Computed values

According to r2SCAN+U, tetragonal Sr$_{2}$Pb$_{2}$GdCu$_{3}$O$_{8}$ (P4/mmm) has a per-atom electron population of the occupied Pb(6s) states of 1.8, a centre of gravity of the occupied Pb 6s states with respect to the top of the valence band of -6.65 eV, a per-atom electron population of the occupied Pb(6p) states of 1.2, a centre of gravity of the occupied Pb 6p states with respect to the top of the valence band of -3.24 eV, a per-atom electron population of the occupied Gd(5d) states of 1.2 and a centre of gravity of the occupied Gd 5d states with respect to the top of the valence band of -3.71 eV.

At the r2SCAN+rVV10 level, tetragonal EuZnCl$_{4}$ (I4$_{1}$/a) shows a per-atom electron population of the occupied Cl(3p) states of 5.5 and a centre of gravity of the occupied Cl 3p states with respect to the top of the valence band of -5.32 eV.

At the r2SCAN meta-GGA level, tetragonal ZrSiAs (P4/nmm) shows a per-atom electron population of the occupied Zr(4d) states of 3.1, a Zr 4d-band center vs. E$_{F}$ (occupied states) of -2.32 eV, a per-atom electron population of the occupied Si(3p) states of 2.8, a per-atom electron population of the occupied As(4s) states of 1.6, an As 4s-band center vs. E$_{F}$ (occupied states) of -10.52 eV and a per-atom electron population of the occupied As(4p) states of 3.5.

At the r2SCAN meta-GGA level, EuNpP2 (R-3m) shows a per-atom electron population of the occupied P(3p) states of 3.7 and a P 3p-band center vs. E$_{F}$ (occupied states) of -1.86 eV.

According to r2SCAN meta-GGA, orthorhombic Sc$_{2}$Ni$_{3}$Pt$_{3}$ (Pmmm) has a per-atom electron population of the occupied Sc(3d) states of 2.0, a Sc 3d-band center vs. E$_{F}$ (occupied states) of -2.89 eV, a per-atom electron population of the occupied Ni(3d) states of 8.8, a Ni 3d-band center vs. E$_{F}$ (occupied states) of -1.69 eV, a per-atom electron population of the occupied Pt(5d) states of 9.0 and a Pt 5d-band center vs. E$_{F}$ (occupied states) of -3.63 eV.

According to r2SCAN meta-GGA, triclinic Ta$_{5}$Nb$_{4}$Au$_{2}$ (P$\bar{1}$) has a per-atom electron population of the occupied Ta(5d) states of 4.0, a Ta 5d-band center vs. E$_{F}$ (occupied states) of -1.94 eV, a per-atom electron population of the occupied Nb(4d) states of 4.3, a Nb 4d-band center vs. E$_{F}$ (occupied states) of -1.88 eV, a per-atom electron population of the occupied Au(5d) states of 9.5 and an Au 5d-band center vs. E$_{F}$ (occupied states) of -5.35 eV.

According to r2SCAN meta-GGA, cubic Ga$_{4}$As$_{3}$N (P$\bar{4}$3m) has a per-atom electron population of the occupied Ga(4s) states of 1.0, a Ga 4s-band center vs. E$_{F}$ (occupied states) of -7.15 eV, a per-atom electron population of the occupied Ga(4p) states of 1.5, a Ga 4p-band center vs. E$_{F}$ (occupied states) of -4.20 eV, a per-atom electron population of the occupied As(4s) states of 1.4 and an As 4s-band center vs. E$_{F}$ (occupied states) of -10.92 eV.

At the r2SCAN meta-GGA level, monoclinic Cu$_{3}$Ag (C2/m) shows a per-atom electron population of the occupied Cu(3d) states of 9.8, a Cu 3d-band center vs. E$_{F}$ (occupied states) of -2.77 eV, a per-atom electron population of the occupied Ag(4d) states of 9.8 and an Ag 4d-band center vs. E$_{F}$ (occupied states) of -5.38 eV.

According to r2SCAN meta-GGA, Ru$_{2}$HoSiC (Cmcm, #63) has a per-atom electron population of the occupied Ho(5d) states of 2.0, a per-atom electron population of the occupied Ru(4d) states of 7.3, a Ru 4d-band center vs. E$_{F}$ (occupied states) of -3.07 eV, a per-atom electron population of the occupied Si(3p) states of 2.8, a Si 3p-band center vs. E$_{F}$ (occupied states) of -3.78 eV and a per-atom electron population of the occupied C(2p) states of 3.0.

According to r2SCAN+rVV10, monoclinic Rb$_{3}$ZrS$_{3}$ (C2/m) has a per-atom electron population of the occupied Rb(4p) states of 6.0, a centre of gravity of the occupied Rb 4p states with respect to the top of the valence band of -12.90 eV, a per-atom electron population of the occupied Zr(4d) states of 3.0, a per-atom electron population of the occupied S(3p) states of 5.0 and a centre of gravity of the occupied S 3p states with respect to the top of the valence band of -3.82 eV.

At the r2SCAN meta-GGA level, TmMo2O7F (P2/c) shows a per-atom electron population of the occupied F(2p) states of 5.5 and a centre of gravity of the occupied F 2p states with respect to the top of the valence band of -3.05 eV.

At the r2SCAN+rVV10 level, rhombohedral AgSb$_{2}$TeSe$_{3}$ (R$\bar{3}$m) shows a per-atom electron population of the occupied Ag(4d) states of 9.8, an Ag 4d-band center vs. E$_{F}$ (occupied states) of -4.05 eV, a per-atom electron population of the occupied Sb(5s) states of 1.9, a Sb 5s-band center vs. E$_{F}$ (occupied states) of -8.65 eV, a per-atom electron population of the occupied Sb(5p) states of 2.5 and a per-atom electron population of the occupied Te(5s) states of 1.9.